Computed values

hafnon (hafnium silicate), vanadium-for-Hf substitution, charge -1, spin 1, about Cs symmetry, nucleus: Si with 4 O at 1.62 to 1.63 Å, 2.85 Å from the atom with the most spin
functional: DD-PBE0 on HSE06 geometries
net unpaired spin inside the atomic Voronoi polyhedron: 0.000 electrons

gas-phase ion-pair formation e⁻ + BH(tBu)2 → BH(tBu)⁺ (rearranged) + tBu⁻ + e⁻
functional: B2GP-PLYP-D3(BJ)//ωB97X-D3(BJ)
remark: not checked against measurements
thermodynamic threshold energy at 0 K: 9.84 eV

cubic Y2O3 (Ia-3), Zr on Y's site next to a vacancy of O, charge 0, spin 1/2, on the Y site with 6 O at a mean 2.28 Å, about C1 symmetry, nucleus: Zr with 5 O at 2.08 to 2.32 Å, part of the defect and with the most spin
functional: PBEsol on HSE06 geometries
remark: the isotropic part is numerically unsure by about 3 MHz; the isotropic part lacks core polarization
⁹¹Zr isotropic hyperfine coupling constant: -20.3 MHz

bare monoclinic HfO2(001), F atom (in BF2; bonded to B, and to Hf of the surface) of reacted BF3 (split into BF2 (on Hf and O) and F (on Hf)), coverage 0.95 per nm²
functional: HSE06 ΔSCF on r²SCAN+rVV10 geometries
remark: not checked against measurements; the surface is metastable, as it has a lower form; other products may be lower
F 1s BE shift (reference: F attached to B in BF3 vapor): -2.83 eV

electrode reaction [Sn(C2O4)(OH)3(H2O)]⁻ + 2 H⁺ + 2 e⁻ = [Sn(C2O4)(OH)]⁻ + 3 H2O in water, ligand, in any protonation state: oxalate
functional: PBE0-D3(BJ)/SMD//B3LYP-D4 with no outer waters
remark: the same calculation in ωB97M-V/SMD missed its lab check; the method's mean absolute error on like measurements is 0.38 V
E°_red (vs. SHE): 0.37 V

polar orthorhombic HfO2 (space group Pca2_1) with 6.25% of the cations replaced by Al and 3.12% of the anions replaced by H, stress-free, one quasi-random Hf30Al2O62H2 cell, uniform polarization reversal through the tetragonal structure
functional: r²SCAN+rVV10
remark: the tetragonal structure is distorted
V‡ per cation site: 33.01 Å^3
computed band-gap energy (at the transition state): 4.82 eV

SiH3OCH3 on the Si-terminated ZrSi2(021) surface (axes c < a < b)
functional: detailed balance with unit sticking on r²SCAN+rVV10//rev-vdW-DF2
remark: the same calculation in rev-vdW-DF2 missed its lab check on binding energies
common logarithm of the desorption rate coefficient k_des in s⁻¹ at 200 °C: 7.7
common logarithm of the desorption rate coefficient k_des in s⁻¹ at 300 °C: 9.5
common logarithm of the desorption rate coefficient k_des in s⁻¹ at 400 °C: 10.8

4H-SiC (P63mc), B on C's site next to a vacancy of Si, on the hexagonal site of Si and the quasi-cubic site of C, net spin 0 μB at charge +3 and 1 μB at charge +2
functional: HISS
remark: it has rearranged away from the named sites; the spin is unsure; may be a broken-symmetry spin state; one charge is never the lowest (negative U); this method missed its lab check
transition level ε(3+/2+) measured from the VBM: 1.10 eV
transition level ε(3+/2+) measured down from the CBM: 2.58 eV

In-Ga-O in the amorphous phase (In:Ga at. ratio 1:1), O atom (bonded to 2 In and 2 Ga; 3.90 Å from the defect) at an O vacancy holding two H (charge +2; as one H on metal and a hydroxyl; the missing O was bonded to 2 In and 1 Ga; nearest metals Ga at 1.8 Å, In at 2.3 Å, In at 2.9 Å, In at 3.7 Å and Ga at 3.7 Å)
functional: LAK on r²SCAN geometries
remark: such values missed their lab check; a learned potential made the glass
C_Q (e²qQ/h) of ¹⁷O: -2.62 MHz

zinc-blende InAs (F-43m), interstitial B, charge +1, no free-carrier scattering, 1e20 defects/cm³
functional: HSE06 (partly with r²SCAN force constants) + T-matrix and Boltzmann transport
remark: the same calculation in r2SCAN missed its lab check on dopants that give free carriers; the defect's scattering is probably a little low; from a small supercell, whose images affect the defect strongly
mean phonon scattering rate at 0.5 THz due solely to defect-induced IFC changes: 0.20 ns⁻¹
mean phonon scattering rate at 1 THz due solely to defect-induced IFC changes: 21 ns⁻¹
mean phonon scattering rate at 1.5 THz due solely to defect-induced IFC changes: 56 ns⁻¹
mean phonon scattering rate at 2 THz due solely to defect-induced IFC changes: 44 ns⁻¹

zinc-blende GaAs (F-43m), vacancy of As next to interstitial H, charge 0, Cs symmetry, local vibrational mode: the 3rd highest of 3, a bend or wag of H across its bond to Ga
functional: DFT (r2SCAN)
remark: the cell may be too small
change in harmonic wavenumber upon deuteration at the defect's H site: -137.1 cm^-1
harmonic H/D frequency ratio with the defect's H replaced by D: 1.384

InGaZnO4 (IGZO) (#10), vacancy–H complex (Vac_In–H_i), with its cations ordered, on the In site with 6 O neighbours at a mean 2.19 Å, net spin 1 μB at charge -1 and 0 μB at charge -2
functional: HISS
remark: such values missed their lab check
lattice relaxation energy in charge state -1, starting from the relaxed structure of charge state -2: 1.26 eV
Huang–Rhys S of the final charge state -1 after a vertical transition at the geometry of charge state -2: 40
1D effective phonon energy ħΩ, charge -1, -1/-2 CCD: 28 meV
lattice relaxation energy in charge state -2, starting from the relaxed structure of charge state -1: 1.37 eV
Huang–Rhys S of the final charge state -2 after a vertical transition at the geometry of charge state -1: 38
1D effective phonon energy ħΩ, charge -2, -1/-2 CCD: 33 meV